Calculated properties

## bare Mo(110), surface Mo atom (bonded to 10 Mo, and to F and C of the adsorbate; level with the adsorbate-free surface's top heavy atom; one of 2 alike) beside intact adsorbed CF2, coverage 0.89 per nm²
r²SCAN on r²SCAN+rVV10 geometries results
remark: at best metastable, as a reacted form is lower
ground-state q<sub>Bader</sub>(Mo): 0.20 e
q<sub>Bader</sub>(Mo) with the core hole (hole charge included): -0.23 e